Simulation summary

We ran LAK on r2SCAN geometries on the 4H polytype of SiC (P6₃mc) in which bismuth occupies 0.781% of the carbon sites (3.8×10²⁰ dopants per cm³) (charge-neutral periodic doping, hexagonal site bonded to 4 silicon atoms, cell fixed to the undoped r2SCAN lattice, dopant site symmetry 3m, no spin-orbit interaction) (remark: not checked against measurements; another form is close in energy, and other methods may prefer it; its carriers are neither clearly free nor bound) and found that its theoretical first moment of the majority-spin Bi p-derived in-gap band, measured from the VBM is 0.38 eV, its theoretical majority-spin Bi p in-gap band minimum relative to the VBM is 0.15 eV, its theoretical upper band edge of the in-gap Bi p level (majority spin) above the VB edge is 0.67 eV, its occupancy f of the majority-spin gap level with Bi p character is 100 % and its fraction on the bismuth atom of the majority-spin Bi p level in the gap is 28 %.